Calculated properties

crystal; space group; system; functional; remark; result
In4GaAs5; Imm2; +2.25% shear strain between [010] and [100]; PET-MAD-S 1.6+D3(BJ) (machine-learned potential); -; "E(ε) − E(0) 0.751 meV atom⁻¹; shearing stress 0.390 GPa"
BeZn3S4; P3m1; -; HSE06@PBE; -; calculated band gap 3.91 eV
SnSi4C5; P3m1; -1% uniaxial strain along [0001]; PBE; -; average volume per atom 11.6 A^3/atom
HfWO4; Pc; -; r2SCAN; doubtful: it includes the strain energy of another functional's geometry; E_f -2.78 eV per atom
ordered Mg0.5Zn0.5Se; R3m; -; LDA; -; "C13 39.38 GPa; C33 104.3 GPa; C44 16.61 GPa"
orthorhombic dicadmium stannate; -; -; r2SCAN; -; Debye temperature (elastic) 380.5 K
Mg3Mn18Sn7; R3; -; PBE; -; total magnetic moment per atom 0.75 μB per atom
MoAg; P-6m2; -; SevenNet-l3i5 (machine-learned potential); -; average volume per atom 16.6 A^3/atom
α-ditantalum carbide; P-3m1; -; PBE; -; "near-Fermi-level density of states (DOS, window half-width ≈ 0.2 eV) 0.240 states/eV per atom; Fermi velocity averaged over the Fermi surface 4.055 10⁵ m/s; directionally averaged bare plasma frequency 3.549 eV; ab-plane unscreened plasma frequency 3.409 eV; Drude plasma energy ħω_p along the c axis 3.815 eV; (ρλ)_avg over directions 22.98 10⁻¹⁶ Ω m²"
Ag2CuSn; Pm; -; PBE; -; average volume per atom 17.9 A^3/atom
zirconium disulphide; -; atomically thin sheet; MS2; -; VBM depth below vacuum 6.77 eV
ordered Ge0.125Si0.875; I-42m; -; GFN1-xTB (tight binding); -; calculated lowest direct bandgap 0.488 eV